Computed values

formula & system & theory & average Bader charge of Mo [e] & average Bader charge of Hf [e] & average Bader charge of O [e] \\
\hline
monoclinic (P21/c) HfO2 with Mo on 12.5% of the cation sites and compensating vacancies on 6.25% of the cation sites & stress-free, one quasi-random Hf26Mo4O64 cell & r2SCAN+rVV10 & 2.82 & 2.72 & -1.28 \\